Computed values

Bi2O2Te [I4/mmm] | PBEsol | near-Fermi-level density of states (DOS, window half-width ≈ 0.2 eV): 0.044 states/eV per atom
monoclinic VW₂Ge₃Si₃ [Cm] | SCAN | near-Fermi-level density of states (DOS, window half-width ≈ 0.2 eV): 0.316 states/eV per atom
orthorhombic Cd₅Ga₃ [Pmmm] | PBE | near-Fermi-level density of states (DOS, window half-width ≈ 0.2 eV): 0.392 states/eV per atom
hcp Fe | PW91 | near-Fermi-level density of states (DOS, window half-width ≈ 0.2 eV): 1.191 states/eV per atom | mean magnitude of the group velocity on the Fermi surface: 3.787 10⁵ m/s
tetragonal ordered Ba₀.₅Ca₀.₅CrO₃ [P4/mmm] | PBE+U (remark: not the ground state) | near-Fermi-level density of states (DOS, window half-width ≈ 0.2 eV): 0.659 states/eV per atom | degree of spin polarisation around E_F: 90.23 % | largest atomic spin magnetic moment: 2.363 μ_B
tetragonal MnGaGe [P4/nmm], -1% biaxial strain in the (100) plane | PBE | near-Fermi-level density of states (DOS, window half-width ≈ 0.2 eV): 0.580 states/eV per atom | largest atomic spin magnetic moment: 1.817 μ_B | energy relative to the unstrained structure: 1.233 meV/atom | average in-plane normal stress (+ tensile, − compressive): -1.388 GPa; vs lab value: unstrained MnGaGe (Cu2Sb type, P4/nmm): ordered moment = 1.66 μB (for Mn, M(I) site)
Pd3Ni5 [Pm], +2.4% biaxial strain in the (001) plane | LDA | near-Fermi-level density of states (DOS, window half-width ≈ 0.2 eV): 2.025 states/eV per atom | degree of spin polarisation around E_F: -78.69 % | largest atomic spin magnetic moment: 0.723 μ_B
orthorhombic ZrVMn [Imma] | PBE | near-Fermi-level density of states (DOS, window half-width ≈ 0.2 eV): 0.849 states/eV per atom
SnGe [F-43m] | PBE (remark: doubtful) | near-Fermi-level density of states (DOS, window half-width ≈ 0.2 eV): 0.058 states/eV per atom | energy relative to the I4̄m2 phase: -139.7 meV/atom
fcc Mg | LDA | near-Fermi-level density of states (DOS, window half-width ≈ 0.2 eV): 0.472 states/eV per atom
orthorhombic ZrVSiGe [Pmm2], at 7.5 GPa | PBE | near-Fermi-level density of states (DOS, window half-width ≈ 0.2 eV): 0.524 states/eV per atom
cubic NaSrNbBiO₆ [F4̄3m] | revPBE | near-Fermi-level density of states (DOS, window half-width ≈ 0.2 eV): 0.174 states/eV per atom
Ga5Sb3Bi2 [R3m] | PBE (remark: doubtful) | near-Fermi-level density of states (DOS, window half-width ≈ 0.2 eV): 0.066 states/eV per atom
tetragonal Sr₂HfNbO₆ [P4/mmm], +1.5% uniaxial strain along [110] | LDA | near-Fermi-level density of states (DOS, window half-width ≈ 0.2 eV): 0.244 states/eV per atom | energy relative to the unstrained structure: 2.986 meV/atom | σ_uniaxial (tensile > 0): 4.985 GPa
orthorhombic WTiO₄ [Cmmm], at 8 GPa | SCAN | near-Fermi-level density of states (DOS, window half-width ≈ 0.2 eV): 0.540 states/eV per atom
rhombohedral NiCu₃ [R3̄m] | PW91 | near-Fermi-level density of states (DOS, window half-width ≈ 0.2 eV): 0.525 states/eV per atom | mean magnitude of the group velocity on the Fermi surface: 5.387 10⁵ m/s
rhombohedral HfNb₄C₅ [R3̄m] | r²SCAN (remark: doubtful) | near-Fermi-level density of states (DOS, window half-width ≈ 0.2 eV): 0.263 states/eV per atom
orthorhombic ordered In₀.₆₂₅Ga₀.₃₇₅ [Pmmm], +4.5% shear strain between [001] and [010] | PBEsol (remark: doubtful) | near-Fermi-level density of states (DOS, window half-width ≈ 0.2 eV): 0.407 states/eV per atom | energy relative to the unstrained structure: 0.256 meV/atom
orthorhombic ordered TaGa₀.₅Al₀.₅ [Pmmm], -1.5% biaxial strain in the (001) plane | PBE | near-Fermi-level density of states (DOS, window half-width ≈ 0.2 eV): 0.393 states/eV per atom | mean magnitude of the group velocity on the Fermi surface: 5.802 10⁵ m/s
RuCo3Si4 [R3], +3% biaxial strain in the (0001) plane, other dimensions held | PBE | near-Fermi-level density of states (DOS, window half-width ≈ 0.2 eV): 0.607 states/eV per atom | degree of spin polarisation around E_F: -57.12 % | largest atomic spin magnetic moment: 0.311 μ_B | average in-plane normal stress (+ tensile, − compressive): 12.11 GPa
monoclinic HfPtSe₄ [P2/m], at 8 GPa | optB88-vdW (remark: doubtful) | near-Fermi-level density of states (DOS, window half-width ≈ 0.2 eV): 0.117 states/eV per atom
tetragonal SrRu₂As₂ [I4/mmm] | SCAN | near-Fermi-level density of states (DOS, window half-width ≈ 0.2 eV): 0.350 states/eV per atom
WMo [R-3m] | optB88-vdW | near-Fermi-level density of states (DOS, window half-width ≈ 0.2 eV): 0.786 states/eV per atom | mean magnitude of the group velocity on the Fermi surface: 6.952 10⁵ m/s
AuAgAl [R3m], +3.6% shear strain between [0001] and [11-20] | WC | near-Fermi-level density of states (DOS, window half-width ≈ 0.2 eV): 0.251 states/eV per atom | mean magnitude of the group velocity on the Fermi surface: 10.48 10⁵ m/s